formula	case	functional	remark	Ir 4f7/2 core-level binding energy relative to EF (calibrated against one experimental peak) [eV]	Ir 4f7/2 chemical shift referenced to the substrate's own Ir 4f7/2 line [eV]	ΔBE_initial(Ir 4f7/2) vs. substrate peak [eV]	Ir 4f7/2 core-level shift from the substrate line (final-state part only) [eV]
adsorbate-free Ir (111) facet	surface Ir atom (bonded to 9 Ir, and to C of the adsorbate; 0.1 Å above the adsorbate-free surface's top heavy atom) beside the adsorbed product of the step OMe* → H2C=O* + H* (earlier: OMe is adsorbed alone), areal coverage of 0.98 per square nanometer	r2SCAN ΔSCF on r2SCAN+rVV10 geometries	the product may have lower forms	60.45	-0.36	-0.50	0.14